DFT results

HSEsol run on tetragonal Cd2SeS [P-4m2, No. 115] finished: calculated Eg (direct) = 1.553 eV
HSE06@PBE run on monoclinic Hf2S3O [P2_1, No. 4], -2.4% (100) biaxial strain, out-of-plane dimension fixed finished: calculated VBM–CBM gap = 2.14 eV